| crystal | space group | system | theory | remark | result | observed |
|---|---|---|---|---|---|---|
| Cd2Hg4S5Te | P3 | - | Stillinger-Weber (force field) | - | atomic volume 26 A^3/atom | - |
| GaAl2N2P | P1 | neutral P vacancy (next to 3 Al and 1 Ga), 24-atom cell, from the pure elements | DFT-r2SCAN | - | formation enthalpy 2.3 eV | - |
| Rh3Ni | I4/mmm | - | DFT-PBEsol | - | minimum optical phonon frequency ω_min at the Γ point (imaginary modes negative) 185.6 cm-1 | - |
| Cd2Zn2SSe3 | Amm2 | bismuth substituting for selenium (Bi_Se) (site 2 of 2), 1-in-12 replacement | DFT-HSE06 | doubtful: it includes the strain energy of another functional's geometry | ΔE_sub 2.9 eV | - |
| MgYAl | P-62m | (10-10) surface plane, 6.3 Å thick film | DFT-r2SCAN | - | density of electronic states g(E) within roughly 0.2 eV on either side of the Fermi level 0.983 states/eV per atom | - |
| B-type Y2O3 | - | tantalum substituting for yttrium (Ta_Y) (site 2 of 3), 1-in-18 replacement | BLYP | doubtful: it includes the strain energy of another functional's geometry | ΔE_sub 5.2 eV | - |
| K3H2F | Immm | - | DFT-r2SCAN | - | bulk elastic modulus 20 GPa | - |
| Mg2LaPt | Cmcm | - | SevenNet-l3i5 (machine-learned potential) | - | Hill shear modulus 14.61 GPa; Young's modulus (Voigt–Reuss–Hill average) 40.48 GPa; highest phonon frequency at q = 0 for the cell used in the calculation 219.2 cm-1; ν (Hill average) 0.385; longitudinal wave speed c_L in a polycrystal 3.413 km s⁻¹; isotropic aggregate V_S 1.476 km s⁻¹ | - |
| U2Co2Al | P4/mbm | iron substituting for cobalt (Fe_Co), 1-in-12 replacement | DFT-r2SCAN | - | density of electronic states g(E) within roughly 0.4 eV on either side of the Fermi level 1.761 states/eV per atom | - |
| Cu2VS4 | P-42m | freestanding sheet, number of layers: 1 | optB86b-vdW | doubtful: it includes the strain energy of another functional's geometry | ΔH_f -0.5 eV/atom | - |
| YZr5In6 | Immm | - | SevenNet-l3i5 (machine-learned potential) | - | bulk elastic modulus 93 GPa | - |
| Rh5Ge3 | Pbam | (100) surface, 8.1 Å film | DFT-PBEsol | - | vacuum work function 4.6 eV | - |
| PdIn4 | P4/nbm | (001) surface plane, 5.8 Å thick film | EV93 | - | density of electronic states g(E) within roughly 0.2 eV on either side of the Fermi level 0.513 states/eV per atom | - |
| HfZrAg | I4mm | - | DFT-PBEsol | - | ΔH_f -0.1 eV/atom | - |
| Y6Ru5Ag | - | slab cut parallel to the (001) plane, ~7 Å slab cut parallel to {110} of the cubic parent structure, with Rh occupying the outermost Ru sites | DFT (LDA) | - | vacuum work function 3.3 eV | - |
| LiLuF4 | I41/a | - | HISS+SOC | - | calculated smallest direct gap 11.09 eV | band gap 11.0 eV (scheelite) |